Simulation summary

compound, space group, case, theory, remark, result
β-Ga2O3, C2/m, "N substituting for O, O site, CN = 3 (Ga), d_avg = 1.91 Å, M = 1 μB (q = +2), 0 μB (q = +1), metastable at q = +1", HISS + one-dimensional multiphonon theory with HSE06 coupling, "other routes probably dominate; such values missed their lab check badly, and real capture can be far faster", electron capture cross section by direct multiphonon emission at 300 K for the defect in charge state +2 3.6e-16 cm²
gas-phase dissociative ionization e⁻ + SnMe → Sn + CH3⁺ + 2 e⁻, -, -, PBE0-D3(BJ)//ωB97X-D3(BJ), not checked against measurements; an atom's spin-orbit lowering may be too small, thermochemical reaction threshold ΔE(0 K) 12.22 eV